First-principles data

The reaction Te-O + H2O → Te-OH + H-O of one molecule with one Te-O bond in glassy TeO2 (single typical site: bond length 2.13 Å, Te under attack with 4 O neighbors, departing O with 2 Te neighbors and a bond angle of 132°) was studied in PBE0-D3(BJ) on r2SCAN+rVV10 geometries (remark: barely checked against measurements; a learned potential made the glass; probably about 0.2 eV too low, to judge by coupled cluster on molecules), where its saddle-point energy (isolated molecule + pristine glass taken as zero) equals 1.12 eV.
Within RPBE on r2SCAN geometries, indium impurity atoms dissolved in trinickel silicide [Pm-3m] (element-rich limits at μi = μi(pure element) or where a vacancy formation energy reaches zero, other compounds neglected) (remark: not checked against measurements; a lower, disordered structure isn't counted; this route is in doubt) is found to have a Q_int (equilibrium, Ni-rich, from the most stable site) of 6.18 eV and a Q_int (equilibrium, Si-rich, from the most stable site) of 5.09 eV.